1. W2Be2C3 (P63/mmc), ion: Be, by: vacancy, directions: 1: r2SCAN (on a learned potential's structures, which DFT didn't relax again where its forces were small, with any size correction from that potential's own relaxations) migration barrier for vacancy-mediated Be diffusion 0.88 eV